DFT results

Within GGA-PBE, MoCoSi (F-43m) is found to have a density of states within about 0.2 eV of the Fermi level of 1.267 states/eV per atom, a mean Fermi velocity of 1.814 10⁵ m/s, a spin polarisation near the Fermi level of 53.14 % and a largest spin moment on one atom of 0.437 μB.
Within r²SCAN, Sn3Ge5 (Pm) (-0.5% equibiaxial strain in (001)) is found to have a volume of 27.3 Å³ per atom.
AlCu (Pmmn) was studied in r²SCAN, where its lowest optical phonon at the zone centre (negative if imaginary) equals 122.6 cm⁻¹.
Within GGA-PBE, NbN (Fm-3m) (remark: doubtful) is found to have a mean Fermi velocity of 8.151 10⁵ m/s.